When HF-induced Si–H bond breaking in the silicon model cluster Si(SiH3)(OH)2–H in water (3 further explicit waters, etchant at 1 mol/L, associative path) is calculated with LC-ωPBE-D3(BJ)/SMD//B3LYP-D4 (remark: this method missed its lab check; the change with temperature is unreliable), the log10 of the Eyring rate per bond in s⁻¹ (80 °C, 1 mol/L of etchant) is 1.2.

We ran r2SCAN on interstitial H near the interface of amorphous SiO2 on amorphous InGaZnO4 (1.5 Å into the amorphous SiO2 from interface 1, bonded to 1 O at charge +1, bonded to 1 In + 1 Zn at charge -1) (remark: one site in one model; shallow levels aren't counted) and found that its stable charge across the gap of amorphous InGaZnO4 is 1 e.

When the reaction [C6H6N]* + HfCl4 → Cl* + [C6H6N]HfCl3 at a full inhibitor layer of aniline (bound by aniline + OH* → C6H6N* + H2O; 3.9 per nm²), less one molecule per cell, on amorphous Ta2O5 with 4.7 OH per nm² (1.27 nm² cell) is calculated with rev-vdW-DF2//r2SCAN+rVV10 (remark: not checked against measurements; one patch of a glass that a learned potential made; the slab has a lower form), the reaction energy (from the separated reactants to the separated products) is 0.67 eV.

We ran ωB97M-V/SMD//B3LYP-D4 on the aqueous cleavage of the P-O bond of PO(OH)2-OSi(OH)3 (a cluster model of phosphosilicate glass) by HF with H3O⁺ (3 further explicit waters, etchant at 1 mol/L, its parts already together, associative path) (remark: this method missed its lab check) and found that its Gibbs energy of the reactant complex relative to the separated reactants (25 °C) is 5.4 kJ/mol, its Gibbs energy of the first transition state relative to the separated reactants (P-F forms and H transfer, 25 °C) is 75.8 kJ/mol, its Gibbs energy of the first intermediate relative to the separated reactants (adduct, 25 °C) is 49.0 kJ/mol, its Gibbs energy of the second transition state relative to the separated reactants (H transfer, 25 °C) is 81.9 kJ/mol, its Gibbs energy of the second intermediate relative to the separated reactants (adduct, 25 °C) is 80.5 kJ/mol and its Gibbs energy of the third transition state relative to the separated reactants (P-O breaks and H transfer, 25 °C) is 93.6 kJ/mol.

We ran transition-state theory on r2SCAN+rVV10 on (dimethylamino)trimethylsilane adsorbed on dried amorphous SiO2, with strained, exposed Si and 1.4 free OH per nm² (1.45 nm² cell) (remark: not checked against measurements; one patch of a glass that a learned potential made; the slab has a lower form) and found that its Arrhenius activation energy of molecular desorption (250 °C) is 1.70 eV, its log10 of the prefactor of molecular desorption in s⁻¹ (250 °C) is 19.9, its log10 of the rate constant of molecular desorption in s⁻¹ (150 °C) is -0.4, its log10 of the rate constant of molecular desorption in s⁻¹ (250 °C) is 3.5, its log10 of the rate constant of molecular desorption in s⁻¹ (350 °C) is 6.1 and its log10 of the rate constant of molecular desorption in s⁻¹ (450 °C) is 8.0.

When an adatom of Sc on free-standing monolayer h-BN is calculated with dielectric-dependent range-separated hybrid r2SCAN (remark: such values missed their lab check), the transition level above valence band (+2/+1) is 0.36 eV, the transition level relative to the vacuum level (+2/+1) is -7.49 eV, the transition level above valence band (+1/0) is 4.01 eV and the transition level relative to the vacuum level (+1/0) is -3.84 eV.

We ran HSE06-D3(BJ)//r2SCAN+rVV10 on WF6 adsorbed on a full inhibitor layer of acetic acid (bound by AcOH + NH2* → C2H3O2* + NH3; 4.3 per nm²), less one molecule per cell, on amorphous Si3N4 with 4.3×10¹⁴ cm⁻² NH2 and 4.3×10¹⁴ cm⁻² NH (1.16 nm² cell) (remark: not checked against measurements; one patch of a glass that a learned potential made; the slab has a lower form) and found that its molecular adsorption energy (negative if bound) is -0.70 eV.

When CH2C(CH)O* on Cu(111) is calculated with RPBE//rev-vdW-DF2 (remark: the same calculation in rev-vdW-DF2 missed its lab check), the formation energy (against CH4(g), H2O(g) and H2(g)) is 6.36 eV.